Simulation summary

CaNi4Sn6 in I-42m, (100) surface, 10.1 Å film by r2SCAN -> surface energy 0.86 J m-2
tetragonal Li2PbGeSe4 in I-42m, Ge_Li^{0}, 32-atom cell, from the pure elements by HSE06 (remark: doubtful: it includes the strain energy of another functional's geometry) -> E_form 3.85 eV